| formula | space group | case | functional | remark | relative energy E$_{rel}$ (reference: Fm$\bar{3}$m ordering) [meV/atom] |
|---|---|---|---|---|---|
| RhMoTi$_2$ | P4/mmm | P4/mmm atomic arrangement with 67% mixed pairs | MACE-MPA-0 (machine-learned potential) | - | 4.796 |
| HgSr$_2$Ge | Pm$\bar{3}$m | - | revTPSS | doubtful | 52.62 |